Simulation summary

the gas-phase dissociative electron attachment e⁻ + NbF5(PH3) → NbF4(PH3) + F⁻ by CCSD(T)//ωB97X-D3(BJ) (remark: not checked against measurements) → thermochemical threshold at 0 K 2.03 eV
a single Rh adatom on monolayer 1T-SnS2 by HSE06+D3(BJ)//r²SCAN+rVV10 (remark: the same calculation in r2SCAN+rVV10 missed its lab check on metal adatoms) → adatom adsorption energy E_ads (gas-phase atom as zero, negative if bound) -4.248 eV
perovskite cell of 8 BaTiO3 units with 6 of its barium atoms replaced by lead, single quasirandom supercell with P4mm symmetry at zero stress by DD-PBE0 on r²SCAN+rVV10 geometries (remark: not checked against measurements) → calculated bandgap 2.8 eV
an N vacancy near the interface of SiO2 on the polar faces of Al0.25Ga0.75N, 5.8 Å into the Al0.25Ga0.75N from interface 2, the N face, (000-1), of Al0.25Ga0.75N against SiO2, at a site bonded to 2 Al + 2 Ga by HSE06 (remark: one site in one model; includes a wider rearrangement of the stack; this method missed its lab check) → thermodynamic charge transition level ε(+1/0) referenced to the Al0.25Ga0.75N valence band maximum 3.34 eV, CTL (+1/0) depth below the Al0.25Ga0.75N CBM 0.38 eV, Fermi level above the amorphous SiO2 VBM at which charge states +1 and 0 have equal formation energy 4.30 eV, (+1/0) charge transition level below the CBM of amorphous SiO2 3.17 eV, thermodynamic charge transition level ε(0/-1) referenced to the Al0.25Ga0.75N valence band maximum 3.49 eV, CTL (0/-1) depth below the Al0.25Ga0.75N CBM 0.23 eV
monoclinic ZrO2, substitutional niobium impurity at the zirconium site next to a substitutional strontium impurity at the zirconium site, charge 0, spin 1/2, about C1 symmetry, nucleus: Sr with 7 O at 2.34 to 2.47 Å, part of the defect, 2.38 Å from the atom with the most spin by DD-PBE0 on HSE06 geometries (remark: this charge is never the stable one; the isotropic part lacks core polarization) → a_iso(⁸⁷Sr) -15.9 MHz, b(⁸⁷Sr) (hyperfine convention A∥ = a + 2b) -5.08 MHz
SiH3Cl(ad) → SiH3(ad) + Cl(ad) on RuSi(110) (CsCl prototype, Ru/Si-terminated) with TMM precoverage 2.1 nm⁻², 0.97 nm² cell, tmm: trimethylenemethane by r²SCAN+rVV10//rev-vdW-DF2 (remark: the same calculation in rev-vdW-DF2 missed its lab check on clean surfaces' barriers; the barrier may be too high, as the path starts above the reactants' lowest state; the path may rise further; only an estimate, as no saddle converged) → reverse reaction barrier with respect to separately adsorbed products 0.71 eV, apparent activation energy relative to the gas-phase reactant -1.17 eV
ferroelectric orthorhombic HfO2, substitutional silicon impurity at the hafnium site next to a substitutional silicon impurity at the hafnium site, charge +1, spin 1/2, about C1 symmetry, nucleus: O with 1 Si at 1.81 Å and 2 Hf at 2.32 to 2.65 Å, with the most spin by HSE06 (remark: a lower, rearranged state exists; the electron may be partly the host's own) → N_p↑ − N_p↓ in the atom's PAW sphere 0.609 electrons
surface reaction SiH3CH3* → SiH2CH3* + H* on silicon-terminated Mo3Si(110) precovered with 3.0 CO/nm², surface cell area 1.35 nm² by RPBE//rev-vdW-DF2 (remark: not checked against measurements) → energy of reaction with all species adsorbed separately -0.02 eV
substitutional hydrogen on an oxygen site, H_O, in amorphous indium silicon zinc oxide (In:Si:Zn = 3:1:2), mean value over the sites by HISS + transition-state theory with r²SCAN prefactors (remark: a learned potential made the glass; not checked against measurements) → lg(k/s⁻¹) for the lowest-barrier H jump from metal to metal at 100 °C in charge state +1 -7.3, lg(k/s⁻¹) for the lowest-barrier H jump from metal to metal at 250 °C in charge state +1 -1.5, lg(k/s⁻¹) for the lowest-barrier H jump from metal to metal at 400 °C in charge state +1 1.7
gaseous CdO, name: cadmium monoxide by binary-encounter-Bethe (BEB) theory on G0W0 levels//ωB97X-D3(BJ) (remark: not checked against measurements; spin-contaminated) → E(σ_max) for electron-impact ionization 88 eV
(0001) face of β-Si3N4 (6.0 OH + 6.0 NH per nm²) after adsorption of 0.7 HF per nm², 1.50 nm² surface cell by r²SCAN+rVV10 (remark: the starting surface has a lower form) → total number of ruptured back bonds in the cell 0
rhombohedral LaAlO3, substitutional titanium impurity at the aluminum site, charge +1, atom: O with 1 Al at 1.91 Å, 1 Ti at 1.94 Å and 4 La at 2.53 to 2.94 Å, 1.9 Å from the defect by r²SCAN ΔSCF (remark: such values missed their lab check) → change in oxygen 1s binding energy from its perfect-crystal value 0.31 eV, O 1s BE shift due to initial-state effects, relative to the perfect lattice 0.63 eV, final-state relaxation contribution to the O 1s BE shift from the perfect-lattice value -0.32 eV
GaN(0001), with H on three in four of the top Ga atoms, recoil ejection of N from the surface, N bonded to 4 Ga atoms of the slab and 2.31 Å lower than the highest atom, initial velocity along the outward normal, 1.05 nm² supercell, T = 0 K by r²SCAN molecular dynamics (remark: not checked against measurements) → energy threshold for recoil-induced ejection (E_thr) 11.6 eV, recoil threshold in units of the frozen-atom removal energy 1.40
gas-phase ion-pair formation e⁻ + AsCl2(OiPr) → AsCl(OiPr)⁺ + Cl⁻ + e⁻ by r²SCAN-D4//ωB97X-D3(BJ) (remark: not checked against measurements) → thermochemical threshold at 0 K 7.34 eV
pristine Pd(111), ordered monolayer of the amine C4H11N (R-NH2 → RNH2*, R = butyl) by BEEF-vdW on rev-vdW-DF2 geometries (remark: this kind of calculation missed its lab check; r2SCAN+rVV10's magnetism here may be an artefact) → optimal packing density among 3.81, 4.36 and 5.09 (lowest energy per molecule) 3.81 molecules/nm²
freestanding monolayer h-BN, recoil ejection of N from the surface, PKA: outermost N with 3 N–B bonds to the surface, direction: outward normal, cell: 4.06 nm², temperature: 0 K by HSE06 on r²SCAN geometries (remark: not checked against measurements) → frozen-geometry removal energy E_rem of neutral N 13.44 eV
amorphous In-Ga-Zn oxide (In:Ga:Zn = 1:2:1), Zn atom (bonded to 4 O at 1.91 to 1.97 Å), defect-free, quenched sample 6 by r²SCAN with semicore states (remark: such values missed their lab check; a learned potential made the glass; the sign means little, as η is near 1) → ⁶⁷Zn NQCC (C_Q) 15.8 MHz
amorphous In-Ga-Zn oxide (In:Ga:Zn = 2:1:3), Zn atom (bonded to 4 O; 3.48 Å from the defect) at an O vacancy holding one H (charge +1; as H on metal; the missing O was bonded to 1 In, 1 Ga and 2 Zn; nearest metals Zn at 1.8 Å, Zn at 1.9 Å, In at 2.2 Å, Ga at 2.3 Å and Zn at 3.4 Å) by HSE06 on r²SCAN geometries (remark: such values missed their lab check; a learned potential made the glass) → ⁶⁷Zn NQCC (C_Q) 16.8 MHz
the reaction 3 Al(CH3CH(CH2)CH3)3(g) + Ni(EtCp)2(g) → NiAl3(s) + 2 cyclo[C(CHCH3)CHCHCHCH](g) + 9 CH3C(CH2)CH3(g) + 11/2 H2(g) by ωB97M(2) with measured sublimation enthalpies and rev-vdW-DF2's formation energy of the solid (remark: the same calculation in ωB97M-V missed its lab check) → ΔH_rxn(298 K) 6.99 eV
reaction Rh(C2H4)2(Cp)* → Rh(cyclo[CCHCHCHCH])(C2H4)2* + H* on Rh(211) precovered with 11.2 H per nm², surface cell area 1.78 nm² by optB88-vdW//rev-vdW-DF2 (remark: the same calculation in rev-vdW-DF2 missed its lab check on clean surfaces' barriers; an adsorbate's ring lies on the surface, and has nearly left its metal; an adsorbed state may be short-lived) → E_a from the adsorbed reactant 0.75 eV
tantalum substituted on the Hf sublattice and paired with a neighbouring S vacancy in free-standing 1T-HfS2 monolayer by dielectric-dependent range-separated hybrid r²SCAN (remark: depends on the cell's size; such values missed their lab check) → acceptor ionization energy (−1/0) 2.90 eV, acceptor level (−1/0) below E_c 0.16 eV, absolute (0/-1) transition level (vacuum level = 0) -4.60 eV, double acceptor level (−2/−1) above E_v 3.19 eV, double acceptor level (−2/−1) below E_c -0.14 eV, absolute (-1/-2) transition level (vacuum level = 0) -4.30 eV
ordered Hf0.5Zr0.5O2 (No. 7), substitutional sulfur impurity at the oxygen site, O site, 2 Hf + 1 Zr neighbours at a mean 2.11 Å, net moment 1 μB at charge +3 and 0 μB at charge +2, metastable form at charge +3 by HSE06 + one-dimensional multiphonon theory (remark: one charge is never the lowest (negative U); the host also self-traps holes; such values missed their lab check badly, and real capture can be far faster) → hole-capture cross section of the +2 charge state at room temperature, direct multiphonon process 2.7e-19 cm², hole-capture cross section of the +2 charge state at 150 K, direct multiphonon process 1.6e-20 cm², hole-capture cross section of the +2 charge state at 450 K, direct multiphonon process 1.1e-18 cm², hole capture coefficient C_p at room temperature by direct multiphonon capture, initial charge state +2 2e-12 cm³/s, activation energy of the hole capture cross section near 300 K for charge state +2 0.10 eV
interstitial C at the coincidence interface of tetragonal MoSi2(110) with O-terminated α-quartz SiO2(0001), 1.59 nm² of interface per solute atom, surface cell ratio 9:7, relative rotation 19°, residual SiO2 strain 4.4% / 4% by PBEsol (remark: not checked against measurements; an idealized interface, with no sites tried inside the SiO2; the partner has distorted) → most negative segregation energy from an interstitial site in bulk MoSi2 (negative if segregation is favoured) -4.16 eV
amorphous In-Ga-Zn-O (In:Ga:Zn = 1:3:2), O atom (bonded to 2 Ga and 1 Zn; 2.68 Å from the defect) at an O vacancy holding two H (charge +2; as one H on metal and a hydroxyl; the missing O was bonded to 2 Ga and 2 Zn; nearest metals Zn at 1.5 Å, Ga at 1.9 Å, Zn at 2.2 Å, Ga at 2.3 Å and Ga at 3.3 Å) by LAK on r²SCAN geometries (remark: such values missed their lab check; a learned potential made the glass) → ¹⁷O QCC (C_Q) 2.72 MHz